{"formula": "Pt5CuP", "sg": "P4/mmm", "case": "-0.75% biaxial strain in the (001) plane", "xc": "vdW-DF-C09", "electronic density of states near the Fermi level (within about 0.2 eV) [states/eV per atom]": 0.729, "strain-induced change in total energy [meV per atom]": 1.657, "average of the two in-plane principal stresses (tension taken as positive) [GPa]": -2.492}
{"formula": "orthorhombic intermetallic CoFe", "sg": "Pnma", "case": "in the CoRh lattice", "xc": "r2SCAN+rVV10", "electronic density of states near the Fermi level (within about 0.2 eV) [states/eV per atom]": 0.629, "degree of spin polarisation around E_F [%]": -57.72, "maximum site-projected spin moment [μ_B]": 3.051, "lab value": "unstrained CoFe (ordered CsCl type, Pm-3m): ordered moment = 3.05 μB (for Fe, approximate)"}
{"formula": "trigonal vanadium platinum telluride VPt₂Te₆", "sg": "P-3m1", "xc": "DFT-LDA", "electronic density of states near the Fermi level (within about 0.2 eV) [states/eV per atom]": 0.513, "degree of spin polarisation around E_F [%]": 66.51, "maximum site-projected spin moment [μ_B]": 1.799}
{"formula": "orthorhombic titanium vanadium chromium nitride TiVCr₂N₄", "sg": "Pmm2", "case": "at p = 3 GPa", "xc": "mBEEF", "remark": "doubtful", "electronic density of states near the Fermi level (within about 0.2 eV) [states/eV per atom]": 0.260, "degree of spin polarisation around E_F [%]": -83.44, "maximum site-projected spin moment [μ_B]": 2.587}
{"formula": "Rb3RhO4", "sg": "I4/mmm", "xc": "revTPSS", "electronic density of states near the Fermi level (within about 0.2 eV) [states/eV per atom]": 0.384, "degree of spin polarisation around E_F [%]": 99.59, "maximum site-projected spin moment [μ_B]": 0.929}
{"formula": "MgCo4Ga3", "sg": "P4/mmm", "xc": "PBEsol+SOC", "electronic density of states near the Fermi level (within about 0.2 eV) [states/eV per atom]": 0.327}
{"formula": "tetragonal intermetallic ZrCoNi₂Al₄", "sg": "P4/mmm", "xc": "MS-B86bl", "electronic density of states near the Fermi level (within about 0.2 eV) [states/eV per atom]": 0.494}
{"formula": "Ba2Ni2Pd2Sb3", "sg": "I-4m2", "case": "on the lattice of Ba2Pt2Pd2Sb3", "xc": "r2SCAN meta-GGA", "electronic density of states near the Fermi level (within about 0.2 eV) [states/eV per atom]": 0.598, "Hill-averaged shear modulus G_H [GPa]": 27.58, "modulus of elasticity (Hill average) [GPa]": 71.17, "elastic constant C11 [GPa]": 92.06, "elastic constant C12 [GPa]": 36.10, "elastic constant C13 [GPa]": 40.15}
{"formula": "ε-Fe2N-type W₂C", "case": "+1.6% uniaxial deformation along [0001]", "xc": "AM05", "electronic density of states near the Fermi level (within about 0.2 eV) [states/eV per atom]": 0.587, "strain-induced change in total energy [meV per atom]": 3.478, "uniaxial tensile stress (negative in compression) [GPa]": 5.389}
{"formula": "rutile RuO₂", "case": "shear strain of +4.5% between the [100] and [001] directions", "xc": "TPSS", "electronic density of states near the Fermi level (within about 0.2 eV) [states/eV per atom]": 0.542}
{"formula": "TaZn7", "sg": "Fm-3m", "case": "+3% uniaxial strain along [111]", "xc": "optB88-vdW", "electronic density of states near the Fermi level (within about 0.2 eV) [states/eV per atom]": 0.306}
{"formula": "GeBiTe3", "sg": "P21/m", "xc": "rev-vdW-DF2", "electronic density of states near the Fermi level (within about 0.2 eV) [states/eV per atom]": 0.559}
{"formula": "tetragonal vanadium molybdenum germanide V₂MoGe₂", "sg": "P4/mbm", "xc": "vdW-DF3-opt1", "electronic density of states near the Fermi level (within about 0.2 eV) [states/eV per atom]": 0.921}
{"formula": "MgSc3Au2", "sg": "P4/mmm", "xc": "TPSS", "electronic density of states near the Fermi level (within about 0.2 eV) [states/eV per atom]": 0.949}
{"formula": "1T-NbSe2", "sg": "P-3m1", "case": "+2.4% uniaxial strain along [11-20], other dimensions held", "xc": "rVV10", "electronic density of states near the Fermi level (within about 0.2 eV) [states/eV per atom]": 0.685, "average band velocity magnitude at E_F [10⁵ m/s]": 4.000, "strain-induced change in total energy [meV per atom]": 4.709, "uniaxial tensile stress (negative in compression) [GPa]": 2.636}
{"formula": "LaMnPdSb2", "sg": "P4/nmm", "xc": "TASK", "electronic density of states near the Fermi level (within about 0.2 eV) [states/eV per atom]": 0.279, "degree of spin polarisation around E_F [%]": 53.20, "maximum site-projected spin moment [μ_B]": 4.017}
{"formula": "Ti2TaNi", "sg": "Ama2", "xc": "MGGAC", "electronic density of states near the Fermi level (within about 0.2 eV) [states/eV per atom]": 0.825}
{"formula": "tetragonal Sc₄As₂PSe", "sg": "P4/mmm", "xc": "DFT (PBEsol)", "electronic density of states near the Fermi level (within about 0.2 eV) [states/eV per atom]": 0.221, "Hill-averaged shear modulus G_H [GPa]": 62.63, "modulus of elasticity (Hill average) [GPa]": 154.6, "elastic constant C11 [GPa]": 223.7, "elastic constant C12 [GPa]": 33.80, "elastic constant C13 [GPa]": 33.70}
{"formula": "rhombohedral Sc₂SbSe", "sg": "R-3m", "case": "ε_biax = -2.4% in the (11-20) plane", "xc": "DFT (PBEsol)", "electronic density of states near the Fermi level (within about 0.2 eV) [states/eV per atom]": 0.474, "average band velocity magnitude at E_F [10⁵ m/s]": 4.910, "strain-induced change in total energy [meV per atom]": 12.66, "average of the two in-plane principal stresses (tension taken as positive) [GPa]": -3.996}
{"formula": "orthorhombic intermetallic W₄Pd", "sg": "Fmmm", "xc": "DFT (PBEsol)", "electronic density of states near the Fermi level (within about 0.2 eV) [states/eV per atom]": 0.559}
{"formula": "cubic intermetallic Ni₃In", "sg": "Pm-3m", "case": "shear strain of +3.6% between the [110] and [001] directions", "xc": "HISS", "electronic density of states near the Fermi level (within about 0.2 eV) [states/eV per atom]": 0.201, "degree of spin polarisation around E_F [%]": 14.43, "maximum site-projected spin moment [μ_B]": 0.858}
{"formula": "orthorhombic intermetallic AgAl₃", "sg": "Pmmn", "xc": "DFT (PBEsol)", "electronic density of states near the Fermi level (within about 0.2 eV) [states/eV per atom]": 0.300}
{"formula": "tetragonal intermetallic TaW₅Mo₄", "sg": "P4/mmm", "case": "ε_biax = +3% in the (001) plane", "xc": "r2SCAN-L", "remark": "doubtful", "electronic density of states near the Fermi level (within about 0.2 eV) [states/eV per atom]": 0.520}
{"formula": "tetragonal intermetallic Mo₂Mn", "sg": "I4/mmm", "xc": "r2SCAN meta-GGA", "remark": "not the ground state", "electronic density of states near the Fermi level (within about 0.2 eV) [states/eV per atom]": 1.048, "average band velocity magnitude at E_F [10⁵ m/s]": 3.308, "degree of spin polarisation around E_F [%]": 41.67, "maximum site-projected spin moment [μ_B]": 3.149}
{"formula": "Ti2Pd3NiGe3", "sg": "Amm2", "case": "-2.25% biaxial strain in the (001) plane, other dimensions held", "xc": "DFT (PBEsol)", "electronic density of states near the Fermi level (within about 0.2 eV) [states/eV per atom]": 0.909, "strain-induced change in total energy [meV per atom]": 19.86, "average of the two in-plane principal stresses (tension taken as positive) [GPa]": -9.485}
{"formula": "Sc2ZnSb4", "sg": "P-4m2", "case": "-1.6% biaxial strain in the (001) plane", "xc": "DFT (PBEsol)", "remark": "doubtful: the k-mesh, or the interpolation on it, may be too coarse", "electronic density of states near the Fermi level (within about 0.2 eV) [states/eV per atom]": 0.321}
{"formula": "tetragonal intermetallic ScAuCd", "sg": "P4/mmm", "xc": "DFT (PBEsol)", "electronic density of states near the Fermi level (within about 0.2 eV) [states/eV per atom]": 0.495}
{"formula": "tetragonal intermetallic Pt₈Al", "sg": "I4/mmm", "case": "-3% strain along [001], no Poisson relaxation", "xc": "DFT-LDA", "electronic density of states near the Fermi level (within about 0.2 eV) [states/eV per atom]": 0.846, "strain-induced change in total energy [meV per atom]": 15.77, "uniaxial tensile stress (negative in compression) [GPa]": -11.89}
{"formula": "monoclinic intermetallic Co₆PtNi", "sg": "C2/m", "case": "+2.4% uniaxial deformation along [100]", "xc": "DFT (PBEsol)", "electronic density of states near the Fermi level (within about 0.2 eV) [states/eV per atom]": 1.101, "degree of spin polarisation around E_F [%]": -70.46, "maximum site-projected spin moment [μ_B]": 1.746, "strain-induced change in total energy [meV per atom]": 5.037, "uniaxial tensile stress (negative in compression) [GPa]": 5.772}
{"formula": "tetragonal Nb₄N₃", "xc": "BLYP", "electronic density of states near the Fermi level (within about 0.2 eV) [states/eV per atom]": 0.406}
{"formula": "cubic iron silicide Fe₃Si", "sg": "Fm-3m", "xc": "TM", "electronic density of states near the Fermi level (within about 0.2 eV) [states/eV per atom]": 0.765, "average band velocity magnitude at E_F [10⁵ m/s]": 2.510, "degree of spin polarisation around E_F [%]": -2.03, "maximum site-projected spin moment [μ_B]": 2.484, "lab value": "ordered moment = 2.15 μB (Cu2MnAl type, for Fe, Fe II site)"}
{"formula": "V2AlB2", "sg": "Cmmm", "case": "on the lattice of Mn2AlB2", "xc": "DFT (PBEsol)", "electronic density of states near the Fermi level (within about 0.2 eV) [states/eV per atom]": 0.871, "degree of spin polarisation around E_F [%]": -0.17, "maximum site-projected spin moment [μ_B]": 0.179}